Task: estimate the PET-OMAD-S (machine-learned potential) result for the (100) facet of Ba₆Au₂Al (space group Fmmm) (8.5 Å thin film).
Answer: specific surface energy 0.33 J m⁻²

Q: What does DFT-PBEsol give for the (110) surface of V3Mo2Rh (space group P4/mmm) (8.6 Å film)?
A: The specific surface energy is 2.81 J m⁻².

Task: estimate the HSE03+SOC result for the (110) surface of RhNiAl2 (space group Fm-3m) (8.3 Å film) (remark: doubtful: it includes the strain energy of another functional's geometry).
Answer: specific surface energy 1.59 J m⁻²

Q: What does PET-OMAD-S (machine-learned potential) give for the (010) surface of Y2PdCuAl4 (space group Amm2) (8.5 Å film)?
A: The specific surface energy is 1.45 J m⁻².

Q: What does rSCAN give for the (10-11) facet of SrMg₂As₂ (space group P-3m1) (16.9 Å thin film) (remark: doubtful: it includes the strain energy of another functional's geometry)?
A: The specific surface energy is 0.55 J m⁻².

Q: What does DFT-r2SCAN give for the (10-10) surface of ScAgGa (space group P-62m) (12.8 Å film)?
A: The specific surface energy is 1.45 J m⁻².

Q: What does DFT-HSE06 give for the (100) facet of MgIrZn₂ (space group I4/mmm) (3.8 Å thin film) (remark: doubtful: it includes the strain energy of another functional's geometry)?
A: The specific surface energy is 1.11 J m⁻².

Q: What does DFT-PBEsol give for the (001) surface of Pt2Ni (space group I41/amd) (11.4 Å film)?
A: The specific surface energy is 2.57 J m⁻².

Task: estimate the MACE-MPA-0 (machine-learned potential) result for the (11-20) facet of PtAuAg₂ (space group P-6m2) (4.2 Å thin film).
Answer: specific surface energy 1.15 J m⁻²

Q: What does PBEsol+SOC give for the (0001) surface of CoNi2 (space group P-3m1) (18.0 Å film)?
A: The specific surface energy is 2.20 J m⁻².

Task: estimate the r2SCAN+SOC result for the (010) facet of TiPtSi₂ (space group Pmn2₁) (5.6 Å thin film) (remark: doubtful: it includes the strain energy of another functional's geometry).
Answer: specific surface energy 1.45 J m⁻²

Task: estimate the BLYP result for the (11-20) facet of Y₂Cu₆Al (space group P-3m1) (10.7 Å thin film) (remark: doubtful: it includes the strain energy of another functional's geometry).
Answer: specific surface energy 1.13 J m⁻²

Task: estimate the WC result for the (11-20) facet of Au₃AgZn₄ (space group R-3m) (6.6 Å thin film) (remark: doubtful: it includes the strain energy of another functional's geometry).
Answer: specific surface energy 1.30 J m⁻²

In the lab, ZnSe (F-43m) shows a surface energy of 0.6 J/m² ((110) face, fracture energy, fracture experiments).
Task: estimate the DFT-PBEsol result for the (11-20) facet of ZnSe (space group R3m) (8.0 Å thin film).
Answer: specific surface energy 0.37 J m⁻²

Q: What does PET-OMat-S (machine-learned potential) give for the (001) facet of BaAg₂GeS₄ (space group I222) (15.9 Å thin film)?
A: The specific surface energy is 0.23 J m⁻².

Task: estimate the DFT-r2SCAN result for the (001) facet of ScZrZn₃ (space group Cmcm) (8.5 Å thin film).
Answer: specific surface energy 1.71 J m⁻²

Q: What does rMS-RPBEl give for the (0001) facet of NbRu₃ (space group P6₃/mmc) (8.7 Å thin film) (remark: doubtful: it includes the strain energy of another functional's geometry)?
A: The specific surface energy is 2.26 J m⁻².

Q: What does DFT-PBEsol give for the (11-20) surface of Sc2SbSe (space group P-6m2) (3.9 Å film)?
A: The specific surface energy is 0.73 J m⁻².

Task: estimate the MACE-MPA-0 (machine-learned potential) result for the (010) facet of ScAlTa₂O₈ (space group Cmmm) (10.1 Å thin film).
Answer: specific surface energy 0.42 J m⁻²

Task: estimate the DFT-PBEsol result for the (100) facet of TaMo₃CN (space group Imm2) (8.5 Å thin film).
Answer: specific surface energy 2.35 J m⁻²

Q: What does DFT-r2SCAN give for the (010) facet of La₅FeAg₂ (space group Pbam) (12.2 Å thin film) (remark: doubtful: it includes the strain energy of another functional's geometry)?
A: The specific surface energy is 0.69 J m⁻².

Task: estimate the PET-MAD-S 1.6 (machine-learned potential) result for the (0001) facet of Rh (space group R-3m) (4.4 Å thin film).
Answer: specific surface energy 2.43 J m⁻²

Q: What does DFT-HSE06 give for the (110) facet of Mg₃ScNi₄ (space group P4/mmm) (10.9 Å thin film) (remark: doubtful: it includes the strain energy of another functional's geometry)?
A: The specific surface energy is 1.29 J m⁻².

Q: What does DFT-HSE06 give for the (001) facet of ScHfAg (space group Pnma) (12.1 Å thin film) (remark: doubtful: it includes the strain energy of another functional's geometry)?
A: The specific surface energy is 2.18 J m⁻².